First-principles data

B substituting for one Si atom in the outermost atomic layer of Si-terminated ZrSi2(021), b > a > c
functional: rev-vdW-DF2
minimum B–Zr interatomic distance: 2.44 Å

clean Si0.5Ge0.5(100)-p(2×2) with buckled dimers, Si atom (bonded to 3 H and N; one of 3 alike) of intact adsorbed trisilylamine, surface concentration Γ = 0.82 nm⁻²
functional: HSE06 ΔSCF on r2SCAN+rVV10 geometries
remark: its lab check passed, but had no case like this; one random arrangement of the alloy; at best metastable, as a reacted form is lower
Si 2p3/2 core ionization energy (relative to the vacuum level of the surface with no adsorbate, calibrated using one experimental peak): 106.65 eV
Si 2p3/2 CLS relative to the substrate component: 2.42 eV

GaInZnO4 (space group R3m, #160), manganese incorporated on the zinc sublattice (MnZn), ordered cell, q = +3, 2 unpaired spins, no phonon-electron scattering, n_def = 1e20 cm⁻³, isotropic average
functional: PBEsol (partly with r2SCAN force constants) + T-matrix and Boltzmann transport
remark: the same calculation in r2SCAN missed its lab check on dopants that give free carriers; the defect's scattering is probably a little low; leaves out scattering by the defect's spin or reorientation; the real, disordered material conducts heat much less well
lattice thermal conductivity κL at room temperature including only the force-constant perturbation of the defect: 15.9 W/(m·K)

single W adatom at a densely packed step edge of Ta(110)
functional: DFT (PBEsol)
remark: the same calculation in r2SCAN+rVV10 missed its lab check on metal adatoms
adatom adsorption energy at the lower step edge, referenced to the isolated atom (negative if bound): -8.283 eV

amorphous In-Ga-Zn-O (In:Ga:Zn = 10:1:1), In atom (neighbours O at 2.12, 2.17, 2.18, 2.21 and 2.39 Å; H at 1.82 Å; nearest metal Ga at 3.15 Å; 1.82 Å from the defect) at an O vacancy with one H 2.6 Å away (charge -1; as H on metal; the missing O was bonded to 3 In; the metals nearest to the vacant site are In at 1.9 Å, In at 2.2 Å, In at 2.3 Å, In at 2.9 Å and Zn at 3.2 Å)
functional: r2SCAN meta-GGA
remark: not checked against measurements; a learned potential made the glass; it may ionize in a larger cell; metals trap two of the electrons, and in HSE06 such forms are almost never as stable as charge +1; without the cell's charged background, about 0.2 eV higher per unit of positive charge; with the core hole its sign may differ
In 1s binding energy shift in the initial-state approximation, relative to the In mean in the pristine film: -0.22 eV
change in the atom's initial-state In 1s binding energy on introducing the defect: -0.24 eV

the reaction CuI* → Cu* + I* on Al-terminated θ-CuAl2(001) precovered with 19.2 H per nm², 1.46 nm² cell
functional: harmonic transition-state theory on rev-vdW-DF2
remark: this method missed its lab check on clean surfaces' barriers; the layer rearranges into a higher form than its reference, and a lower one may exist; no saddle was found on the path
base-10 logarithm of the forward reaction rate constant in s⁻¹ at 200 °C: 5.9
base-10 logarithm of the forward reaction rate constant in s⁻¹ at 300 °C: 7.2
base-10 logarithm of the forward reaction rate constant in s⁻¹ at 400 °C: 8.1
log10 of the backward rate constant in site⁻¹ s⁻¹ at 300 °C and unit coverages: 7.6
common logarithm of the reaction probability per surface collision from the gas phase at 300 °C, layer blocking not included: 0.0

the aqueous cleavage of the Ge-Ge bond of GeH(GeH3)2-GeH3 (a cluster model of germanium) by OH⁻ with N(CH3)4⁺, 3 further explicit waters, etchant at 1 mol/L, its parts already together, direct path with no adduct
functional: r2SCAN-D4/SMD//B3LYP-D4
remark: this method missed its lab check; the change with temperature is unreliable; ωB97M-V's barriers for Ge and SiGe are far above those from measured etch rates
log₁₀(k_TST/s⁻¹) per bond (80 °C, [preassociated etchant] = 1 M): -2.8

α-quartz SiO2 (space group P3221), Mg on Si's site next to Mg on Si's site, in its lowest form at each charge
functional: HSE06 hybrid DFT
remark: the supercell may bias an open shell's anisotropy; depends on the cell's size; it may have changed its form; not checked against measurements
ε(0/-1) − E_VBM at -2% biaxial (001) strain: 3.116 eV

wurtzite AlN with Mg on 16.7% of the cation sites and Ti on 16.7% of the cation sites, (0001) film at -3% biaxial strain, one quasi-random Al32Mg8Ti8N48 cell, lowest unconstrained path found for polarization reversal in 48 formula units
functional: r2SCAN+rVV10
transition-state volume per cation: 21.48 Å³
c/a ratio in the transition-state geometry: 1.682
computed band gap Eg (at the transition state): 1.8 eV

AlH(CH3) adsorbed on Al-terminated RuAl(100) precovered with 1.9 dmbd per nm², 1.61 nm² cell, dmbd: 2,3-dimethylbutadiene
functional: rev-vdW-DF2
remark: the program warned about an electronic state
q_ads (Bader): 0.43 e
adsorption-induced work function change: -0.06 eV
largest harmonic frequency of the adsorbed species: 3013 cm⁻¹

bare Ti(0001), ordered monolayer of the thiol C12H26S (R-SH → RS* + ½ H2, R = dodecyl), 4.49 molecules per nm², 1 per cell
functional: BEEF-vdW on rev-vdW-DF2 geometries
remark: this kind of calculation missed its lab check; r2SCAN+rVV10's magnetism here may be an artefact; such changes were mostly too negative; without spin, though the layer may be magnetic
work function change upon coating: -1.83 eV

relaxed-Si0.25Ge0.75(001)/SiO2 heterostructure, Ge atom (bonded to 2 Si at 2.41 Å and 1 Ge at 2.48 Å; 0.0 Å from the defect's centre; 0.9 Å into the Si0.25Ge0.75 from the interface) at a Ge dangling bond (backed by two Si and one Ge) (charge 0; spin moment 1 μB; 0.9 Å into the Si0.25Ge0.75 from the interface) in a stack
functional: HSE06 hybrid DFT
remark: one small model of the interface; the alloy is an ordered stand-in
Ge IAO charge (ground state): -0.12 e

SiC (space group P63mc), interstitial He at the threading edge (a-type) dislocation, 4H polytype, Burgers vector 1/3⟨11-20⟩, line along [0001], glide plane (1-100), lowest core structure found, one defect per 10.1 Å of line
functional: dielectric-dependent r2SCAN hybrid on r2SCAN geometries
remark: the same calculation in r2SCAN missed its lab check in Si; may not be converged with the cell's size; a better reconstructed core would probably bind less
defect–dislocation binding energy for q = 0, positive for attraction: 1.55 eV

monoclinic ZrO2, gold incorporated on the zirconium sublattice (AuZr), charge 0, spin 1/2, about C1 symmetry, nucleus: O with 1 Au at 1.98 Å and 2 Zr at 2.11 to 2.16 Å, 2.78 Å from the atom with the most spin
functional: HSE06 hybrid DFT
remark: this charge is never the stable one
p-orbital spin population in the atom's PAW sphere: 0.016 electrons

Ge(111) with a single hydrogen atom chemisorbed on each first-layer germanium atom, etch step (*Ge)Ge(OH)3 + H2O(g) + NH3(g) → *GeH + Ge(OH)4(g) + NH3(g) (H2O breaking the last Ge-Ge back bond, with NH3 as the proton's relay; once the site has reacted with 2 H2O), A_cell = 1.25 nm²
functional: HSE06-D3(BJ)//r2SCAN+rVV10
remark: not checked against measurements; may include the relief of strain in an etched pit
ΣE(isolated products) − ΣE(isolated reactants): 0.08 eV
reaction energy from separated reactants to adsorbed products: -0.64 eV
combined desorption energy of the two volatile products: 0.71 eV

the gas-phase ligand exchange Cu(acac)2 + SiH(CH3)3 → CuH(acac) + Si(CH3)3(OC(CH3)(CHC(CH3)(O))), acac: acetylacetonate
functional: r2SCAN-D4//ωB97X-D3(BJ)
remark: not checked against measurements
molar reaction enthalpy ΔrH at T = 298 K: 106.8 kJ/mol

amorphous In-Ga-Zn-O (In:Ga:Zn = 2:3:1), O atom (bonded to 3 In and 1 Ga; to 2 In and 1 Ga without the defect; 3.40 Å from the defect) at an O vacancy (charge +2; the missing O was bonded to 1 In and 2 Ga; nearest metals In at 2.0 Å, Ga at 2.3 Å, Ga at 2.5 Å, Ga at 3.5 Å and Ga at 3.7 Å)
functional: r2SCAN meta-GGA
remark: such values missed their lab check; a learned potential made the glass; includes a lasting rearrangement of the glass
¹⁷O quadrupole coupling constant (C_Q): -2.64 MHz
EFG asymmetry parameter η: 0.24

bixbyite In2O3 (space group Ia-3, #206), molybdenum–zinc complex (MoIn–ZnIn), charge-state-specific ground-state geometry
functional: DD-r2SCAN
remark: not checked against measurements
relaxation volume for q = +1, EF at the VBM: -6.0 Å³
ΔV_rel (q = +1, EF = EC): -0.3 Å³

ferroelectric Pca2_1 Hf0.5Zr0.5O2(001) film sandwiched between Mo(110) electrodes under short-circuit conditions, 8 cation planes thick, ordered alloy, bcc Mo strained to fit the film, single domain, polarization counted from cubic fluorite, with Sn in place of all the outermost cations at its top interface, polarized toward the top interface, at the interface that the polarization points toward
functional: r2SCAN+rVV10
remark: not checked against measurements; an interface reacted
2D density of O(film)···Mo(electrode) close contacts: 21.5 per nm²
shortest O(film)–Mo(electrode) distance: 2.03 Å
average length of interfacial contacts between O atoms of the film and Mo atoms of the electrode: 2.12 Å
2D density of Sn(film)···Mo(electrode) close contacts: 16.4 per nm²
shortest Sn(film)–Mo(electrode) distance: 2.79 Å
average length of interfacial contacts between Sn atoms of the film and Mo atoms of the electrode: 3.15 Å

a shorted capacitor of polar (Pca21) Hf0.5Zr0.5O2 (111) between Ir(111) electrodes, 6 cation planes thick, ordered alloy, fcc Ir strained to fit the film, abrupt single-domain model, polarization counted from cubic fluorite, with 1 O removed for each outermost cation at its top interface, at the top electrode
functional: r2SCAN+rVV10
remark: this method missed its lab check; includes any change in the interface's bonding
electron barrier change ΔΦn upon polarization switching (away from the electrode minus toward it): 0.29 eV
effective electrode screening length (λ_eff): 0.042 Å

zinc-blende GaAs (space group F-43m), Ta on Ga's site, in its lowest form at each charge
functional: r2SCAN meta-GGA
E(+2/+1) - E_VBM: 0.05 eV
d(ET − EV)/dp, +2/+1 level: -20 meV/GPa
pressure coefficient of the depth of the (+2/+1) charge transition level below the conduction band edge: 130 meV/GPa

reaction MoO(acac)2(OH)* → MoO2(acac)2* + H* on Mo(111), acac: acetylacetonate
functional: rev-vdW-DF2
remark: the barrier may be far too high, as the path may not begin at the reactant's lowest pose
transition-state O–H bond length for the bond being broken: 1.25 Å
magnitude of the imaginary frequency at the transition state in the rigid-slab approximation: 1383 cm⁻¹
Q_ads^TS (Bader, net): -3.28 e
ZPVE correction to the forward barrier height: -0.18 eV

a shorted capacitor of tetragonal (P4mm) BaTiO3 (001) on SrO-ended SrRuO3(001) and under Al(001), 17 cation planes thick, ending in TiO2, cubic perovskite SrRuO3 and fcc Al strained to fit the film, abrupt single-domain model, polarized away from the top interface, at the interface that the polarization points toward
functional: r2SCAN+rVV10
remark: not checked against measurements; an electrode reconstructed
distance between the film's outermost cation plane and the first electrode plane: 1.87 Å
buckling of the first electrode layer: 0.14 Å
total Bader charge in the interface-side half of the electrode slab: 0.27 e/nm²
average Bader charge per O atom in the film's outermost O layer: -1.32 e
maximum protrusion of film oxygen beyond the film's outermost cations: -0.11 Å

Ga-on-As defect near the interface of Al2O3 on an As-terminated GaAs(001) substrate, 3.4 Å into the GaAs from interface 2, the lower As-terminated (001) face of GaAs against Al2O3, at a site bonded to 4 Ga
functional: TASK
remark: one site in one model; not converged with the cell's size; the same calculation in HSE06 missed its lab check
0/-1 trap level above the GaAs valence band edge: 0.35 eV

gas-phase ligand exchange Ir(Me-amd)(CO)2 + SiH3N(CH3)2 → Ir(N(CH3)2)(CO)2 + SiH3N(C(CH3)(NCH3))(CH3), Me-amd: N,N'-dimethylacetamidinate
functional: ωB97X-D3(BJ)
S(TS) − ΣS(isolated starting reactants) at 298 K and 1 bar for step 1 of 2 on the singlet path: -220.6 J/(mol K)
change in zero-point energy from the free reactants to the transition state of step 1 of 2 on the singlet surface: 8.6 kJ/mol

monoclinic HfO2 (space group P21/c), Ti on Hf's site next to Zr on Hf's site, charge -1, spin 1/2, about C1 symmetry, nucleus: Zr with 7 O at 2.03 to 2.29 Å, part of the defect, 3.85 Å from the atom with the most spin
functional: HSE06 hybrid DFT
remark: hardly checked against measurements for such a metal; the isotropic part is numerically unsure by about 3 MHz; the isotropic part lacks core polarization
a_iso(⁹¹Zr): -0.15 MHz

Si(110), with one H on each top Si atom, etch step (*Si)(*SiH)2SiBr + HBr(g) → (*SiH)2SiBr2 + *SiH (HBr breaking the Si-Si back bond), 1.25 nm² cell
functional: HSE06-D3(BJ)//r2SCAN+rVV10 with a CCSD(T) cluster correction
remark: r2SCAN+rVV10 missed its lab check on barriers
activation energy Ea with respect to the adsorbed reactant state: 2.57 eV
transition state energy ETS referenced to the free reactants: 2.35 eV
Ea (reverse): 2.74 eV

wurtzite GaN, manganese–scandium complex (MnGa–ScGa), charge +1, spin 3/2, about Cs symmetry, nucleus: Ga with 4 N at 1.92 to 1.97 Å, 3.24 Å from the atom with the most spin, mean of 2 alike
functional: HSE06 hybrid DFT
remark: the isotropic part lacks core polarization
Fermi contact term for ⁶⁹Ga: 19.4 MHz
⁶⁹Ga anisotropic hyperfine parameter b (A∥ = a + 2b): 1.61 MHz

bare Cu(100) surface, ordered monolayer of the phosphonic acid C12H24F3O3P (R-PO(OH)2 → RPO3H* + ½ H2, R = 12,12,12-trifluorododecyl), coverage 3.16 molecules nm⁻², 1 per surface cell
functional: rev-vdW-DF2
remark: this kind of calculation missed its lab check; such changes were mostly too negative
work function change upon coating: -0.52 eV

MgAl2O4 spinel (space group Fd-3m), W on Mg's site
functional: r2SCAN with HSE06 band edges
zero-phonon line energy E_ZPL for capture of a hole by the defect with charge +1: 4.51 eV
E_rel (h⁺ capture at q = +1): 1.69 eV
mean phonon energy ħω for hole capture at q = +1: 64 meV
HR factor S, lower limit (h⁺ capture, charge state +1): 26.2
classical barrier for nonradiative hole capture in charge state +1: 1.18 eV
PL FWHM (300 K, hole capture, initial charge +1): 0.84 eV

GaP:C (F-43m, [C] = 1.5×10²¹ cm⁻³, 6.25% of the P sublattice), periodically doped with neutral impurities, r2SCAN cell parameters from before doping, excluding SOC
functional: HSE06 on r2SCAN geometries
remark: this method missed its lab check
optical effective mass of the undoped host at the same hole concentration in the rigid-band approximation: 0.475 mₑ
unscreened ħω_p (undoped host, rigid bands, same hole concentration): 2.12 eV

hexagonal BN, carbon–vacancy complex (CN–VN), at the measured lattice, charge +1, spin 1/2, about Cs symmetry, nucleus: B with 2 N at 1.40 to 1.41 Å, 2.85 Å from the atom with the most spin
functional: r2SCAN on HSE06 geometries
remark: in a test radical the isotropic part was over 25% off the all-electron value
isotropic component of the boron-11 hyperfine interaction: -3.94 MHz
axial part b of the boron-11 hyperfine tensor (where A∥ = a + 2b): 0.57 MHz